DFT results

Si(001)-2×1, otherwise covered with H, at +3.0% in-plane strain, reaction Cl* + H* → HCl(g) (recombinative desorption; both atoms leave one Si atom) with both atoms from the first of two neighbouring top atoms that aren't dimerised (SiH-Cl and SiH-H), cell cross-section 2.51 nm² parallel to the surface / r2SCAN+rVV10 / H-Cl distance at the transition state (a bond that the reaction forms) 1.43 Å / Si-H distance at the transition state (a bond that the reaction breaks) 1.83 Å / Si-Cl distance at the transition state (a bond that the reaction breaks) 2.91 Å / lower bound on the transition state's imaginary frequency 109 cm-1
α-cristobalite SiO2(101) with 4.9 single silanols per nm², reaction O-H* + O-BCl2* → (O)2BCl* + HCl (later ligand exchange; following O-H* + BCl3 → O-BCl2* + HCl; the grafted B is bonded to one O of the surface), 1.63 nm² cell / r2SCAN+rVV10 / H-Cl distance at the transition state (a bond that the reaction forms) 1.93 Å / B-O distance at the transition state (a bond that the reaction forms) 1.49 Å / O-H distance at the transition state (a bond that the reaction breaks) 1.03 Å / B-Cl distance at the transition state (a bond that the reaction breaks) 1.97 Å / lower bound on the transition state's imaginary frequency 38 cm-1